Simulation summary

We ran MACE-MPA-0 (machine-learned potential) on Se at the Cl position in antiperovskite Na3OCl (1-in-8 replacement) and found that its substitution energy E_sub is 1.04 eV. We ran PET-OMAD-S+D3(BJ) (machine-learned potential) on S at the As position (next to 1 B) in Al1 As2 B1 (R3m) (1-in-14 replacement) and found that its substitution energy E_sub is -1.55 eV. When Se at the S position in B1 SrS (1-in-27 replacement) is calculated with r2SCAN meta-GGA, the substitution energy E_sub is 0.28 eV. When Zr at the Ce position in ceria (CeO2) (1-in-8 replacement) is calculated with TPSS (remark: doubtful: it includes the strain energy of another functional's geometry), the substitution energy E_sub is 0.54 eV. When Cu at the Al position in Al3 Ir1 (P6_3/mmc) (1-in-36 replacement) is calculated with revPBE (remark: doubtful: it includes the strain energy of another functional's geometry), the substitution energy E_sub is -0.39 eV. We ran r2SCAN meta-GGA on Si at the B position in Al1 B1 Sb2 (R3m) (1-in-7 replacement) and found that its substitution energy E_sub is -0.39 eV. When Cl at the S position (site 2 of 2) in Cd3 S2 Se1 (P3m1) (1-in-8 replacement) is calculated with MACE-MPA-0 (machine-learned potential), the substitution energy E_sub is -0.17 eV. When Pt substituting for Pd in SrPd2Ge2 (I4/mmm) (1 in 10) is calculated with DFT (PBEsol), the substitution energy E_sub is -0.14 eV. We ran PET-OMat-S (machine-learned potential) on Ag at the Ni position in Bi2 Ni1 Pt1 Y2 (R3m) (1-in-4 replacement) and found that its substitution energy E_sub is 0.69 eV. We ran PET-OMat-S (machine-learned potential) on Ca at the Ba position in Ba1 O6 Sb2 (P-31m) (1-in-6 replacement) and found that its substitution energy E_sub is 0.65 eV. When Al at the Sn position (next to 3 Ge and 1 Sn) in Ge3 Si1 Sn2 (P3m1) (1-in-12 replacement) is calculated with DFT (PBE), the substitution energy E_sub is -0.49 eV. When Sb at the W position in ordered W0.5Mo0.5Te2 (P-6m2) (1-in-4 replacement) is calculated with r2SCAN meta-GGA (remark: doubtful: it includes the strain energy of another functional's geometry), the substitution energy E_sub is 2.49 eV. When W at the Nb position in C1 N1 Nb1 Ta1 (Pmm2) (1-in-8 replacement) is calculated with PET-OMAD-S (machine-learned potential), the substitution energy E_sub is 0.64 eV. We ran DFT-LDA on Al at the Zn position in Ga1 In1 O4 Zn1 (R3m) (1-in-4 replacement) (remark: doubtful: it includes the strain energy of another functional's geometry) and found that its substitution energy E_sub is -2.85 eV. When Y at the Th position (14-fold site) in Al2 Th3 (P4/mbm) (1-in-18 replacement) is calculated with AM05 (remark: doubtful: it includes the strain energy of another functional's geometry), the substitution energy E_sub is 0.26 eV. We ran PET-OMat-S (machine-learned potential) on Hf at the Ti position in Al1 C1 Ti3 (Pm-3m) (1-in-24 replacement) and found that its substitution energy E_sub is 0.33 eV.